Compound & System & Functional & Remark & Result \\
\hline
amorphous InGaZnO4 & Ga atom (bonded to 4 O; 3.73 Å from the defect) at an O vacancy holding one H (charge -1; as H on metal; the missing O was bonded to 3 In and 1 Ga; nearest metals Ga at 2.0 Å, Ga at 2.2 Å, In at 2.3 Å, In at 2.3 Å and In at 2.9 Å) & r²SCAN & such values missed their lab check; a learned potential made the glass; metals trap two of the electrons, and in HSE06 such forms are almost never as stable as charge +1; includes a lasting rearrangement of the glass & nuclear quadrupole coupling constant C_Q of ⁷¹Ga 16.0 MHz; asymmetry parameter η of the electric field gradient tensor 0.77 \\
amorphous In-Ga-Zn-O (In:Ga:Zn = 1:4:1) & Ga atom (bonded to 4 O at 1.83 to 1.89 Å) (the highest in coupling of 3 such), defect-free, quenched sample 2 & LAK on r²SCAN geometries & such values missed their lab check; a learned potential made the glass & nuclear quadrupole coupling constant C_Q of ⁷¹Ga 25.5 MHz \\
amorphous In-Ga-Zn-O (In:Ga:Zn = 2:1:3) & Ga atom (bonded to 4 O; 2.76 Å from the defect) at an O vacancy (charge +2; the missing O was bonded to 2 In, 1 Ga and 1 Zn; nearest metals In at 2.4 Å, In at 2.5 Å, Zn at 2.6 Å, Ga at 2.8 Å and Zn at 2.9 Å) & r²SCAN & such values missed their lab check; a learned potential made the glass & nuclear quadrupole coupling constant C_Q of ⁷¹Ga 29.8 MHz; asymmetry parameter η of the electric field gradient tensor 0.42 \\
non-crystalline In-Ga oxide of metal composition In:Ga = 1:5 & Ga atom (bonded to 5 O; 3.57 Å from the defect) at interstitial H (charge -1; as a hydroxyl; nearest metals Ga at 2.5 Å, In at 2.6 Å, Ga at 2.7 Å, Ga at 3.0 Å and Ga at 3.1 Å) & HSE06 on r²SCAN geometries & such values missed their lab check; a learned potential made the glass; metals trap two of the electrons, and in HSE06 such forms are almost never as stable as charge +1 & nuclear quadrupole coupling constant C_Q of ⁷¹Ga -18.4 MHz \\
amorphous Ga2O3 & Ga atom (bonded to 4 O at 1.83 to 1.89 Å) (the higher in coupling of 2 such), defect-free, quenched sample 2 & LAK on r²SCAN geometries & such values missed their lab check; a learned potential made the glass & nuclear quadrupole coupling constant C_Q of ⁷¹Ga 18.4 MHz \\
non-crystalline Ga-Zn oxide of metal composition Ga:Zn = 1:1 & Ga atom (bonded to 6 O; to 5 O without the defect; 3.49 Å from the defect) at an O vacancy (charge 0; the missing O was bonded to 1 Ga and 2 Zn; nearest metals Ga at 1.4 Å, Zn at 1.6 Å, Zn at 2.2 Å, Ga at 3.1 Å and Ga at 3.5 Å) & r²SCAN & such values missed their lab check; a learned potential made the glass & nuclear quadrupole coupling constant C_Q of ⁷¹Ga -17.7 MHz; asymmetry parameter η of the electric field gradient tensor 0.29 \\
amorphous In-Ga-Zn-O (In:Ga:Zn = 1:3:2) & Ga atom (bonded to 4 O; 3.47 Å from the defect) at an O vacancy (charge 0; the missing O was bonded to 3 Ga; nearest metals Ga at 1.4 Å, Ga at 1.7 Å, Ga at 2.1 Å, Ga at 3.5 Å and Ga at 3.5 Å) & r²SCAN & such values missed their lab check; a learned potential made the glass & nuclear quadrupole coupling constant C_Q of ⁷¹Ga -7.6 MHz; asymmetry parameter η of the electric field gradient tensor 0.43 \\
amorphous In-Ga-Zn-O (In:Ga:Zn = 4:1:1) & Ga atom (bonded to 5 O at 1.88 to 2.11 Å), defect-free, quenched sample 3 & HSE06 on r²SCAN geometries & such values missed their lab check; a learned potential made the glass; the sign means little, as η is near 1 & nuclear quadrupole coupling constant C_Q of ⁷¹Ga -6.7 MHz \\
amorphous Ga-Zn oxide (Ga:Zn = 5:1) & Ga atom (bonded to 4 O; 3.59 Å from the defect) at an O vacancy holding one H (charge +1; as H on metal; the missing O was bonded to 3 Ga; nearest metals Ga at 2.0 Å, Ga at 2.4 Å, Ga at 2.5 Å, Ga at 3.1 Å and Zn at 3.5 Å) & r²SCAN & such values missed their lab check; a learned potential made the glass & nuclear quadrupole coupling constant C_Q of ⁷¹Ga -17.0 MHz; asymmetry parameter η of the electric field gradient tensor 0.58 \\
amorphous In-Ga-Zn-O (In:Ga:Zn = 1:1:2) & Ga atom (bonded to 6 O; to 5 O without the defect; 3.96 Å from the defect) at interstitial H (charge -1; as H on metal; nearest metals Zn at 1.7 Å, Zn at 1.7 Å, Ga at 2.5 Å, Zn at 3.0 Å and Ga at 3.2 Å) & r²SCAN & such values missed their lab check; a learned potential made the glass; usually not the lowest form at this charge & nuclear quadrupole coupling constant C_Q of ⁷¹Ga 10.7 MHz; asymmetry parameter η of the electric field gradient tensor 0.09 \\
amorphous In-Ga-Zn oxide (In:Ga:Zn = 2:1:1) & Ga atom (bonded to 4 O; 2.81 Å from the defect) at interstitial H (charge +1; as a hydroxyl; nearest metals Ga at 2.3 Å, In at 2.4 Å, Ga at 2.5 Å, Ga at 2.8 Å and In at 3.0 Å) & HSE06 on r²SCAN geometries & such values missed their lab check; a learned potential made the glass & nuclear quadrupole coupling constant C_Q of ⁷¹Ga 20.4 MHz \\
non-crystalline In-Ga oxide of metal composition In:Ga = 1:2 & Ga atom (bonded to 5 O; 3.71 Å from the defect) at an O vacancy (charge 0; the missing O was bonded to 2 In and 1 Ga; nearest metals Ga at 1.6 Å, In at 1.9 Å, In at 2.4 Å, Ga at 3.0 Å and Ga at 3.4 Å) & r²SCAN & such values missed their lab check; a learned potential made the glass & nuclear quadrupole coupling constant C_Q of ⁷¹Ga 26.5 MHz; asymmetry parameter η of the electric field gradient tensor 0.09 \\
amorphous In-Ga-Zn-O (In:Ga:Zn = 3:1:1) & Ga atom (bonded to 4 O at 1.80 to 1.89 Å), defect-free, quenched sample 4 & r²SCAN with semicore states & such values missed their lab check; a learned potential made the glass & nuclear quadrupole coupling constant C_Q of ⁷¹Ga -26.6 MHz \\
amorphous In-Ga-Zn-O (In:Ga:Zn = 1:2:1) & Ga atom (bonded to 4 O; 3.34 Å from the defect) at an O vacancy (charge +2; the missing O was bonded to 1 In and 2 Ga; nearest metals In at 1.8 Å, Ga at 2.1 Å, Ga at 2.9 Å, Zn at 3.2 Å and Ga at 3.3 Å) & LAK on r²SCAN geometries & such values missed their lab check; a learned potential made the glass & nuclear quadrupole coupling constant C_Q of ⁷¹Ga 26.9 MHz \\
amorphous In-Ga oxide (In:Ga = 1:1) & Ga atom (bonded to 4 O; 3.79 Å from the defect) at an O vacancy (charge +2; the missing O was bonded to 3 In and 1 Ga; nearest metals In at 2.2 Å, Ga at 2.3 Å, In at 2.5 Å, In at 2.6 Å and Ga at 3.8 Å) & r²SCAN & such values missed their lab check; a learned potential made the glass & nuclear quadrupole coupling constant C_Q of ⁷¹Ga -24.0 MHz; asymmetry parameter η of the electric field gradient tensor 0.14 \\
amorphous In-Ga-Zn-O (In:Ga:Zn = 2:3:1) & Ga atom (bonded to 5 O; 2.56 Å from the defect) at interstitial H (charge -1; as a hydroxyl; nearest metals Zn at 2.5 Å, Ga at 2.5 Å, Ga at 2.6 Å, Ga at 2.8 Å and Ga at 3.2 Å) & HSE06 on r²SCAN geometries & such values missed their lab check; a learned potential made the glass; metals trap two of the electrons, and in HSE06 such forms are almost never as stable as charge +1 & nuclear quadrupole coupling constant C_Q of ⁷¹Ga -7.7 MHz \\
amorphous In-Ga-Zn-O (In:Ga:Zn = 4:2:3) & Ga atom (neighbours O at 1.81, 1.84, 1.85 and 1.93 Å; nearest metal Ga at 3.15 Å; 3.72 Å from the defect) at interstitial H (charge +1; as a hydroxyl; nearest metals Ga at 2.3 Å, Zn at 2.4 Å, Ga at 2.8 Å, In at 3.1 Å and Zn at 3.2 Å) & LAK on r²SCAN geometries & such values missed their lab check; a learned potential made the glass & nuclear quadrupole coupling constant C_Q of ⁷¹Ga -19.2 MHz; asymmetry parameter η of the electric field gradient tensor 0.86 \\
non-crystalline Ga-Zn oxide of metal composition Ga:Zn = 2:1 & Ga atom (bonded to 4 O; 3.92 Å from the defect) at interstitial H (charge -1; as a hydroxyl; nearest metals Ga at 2.4 Å, Zn at 2.4 Å, Ga at 2.7 Å, Ga at 2.9 Å and Ga at 2.9 Å) & LAK on r²SCAN geometries & such values missed their lab check; a learned potential made the glass; metals trap two of the electrons, and in HSE06 such forms are almost never as stable as charge +1; includes a lasting rearrangement of the glass & nuclear quadrupole coupling constant C_Q of ⁷¹Ga -10.6 MHz \\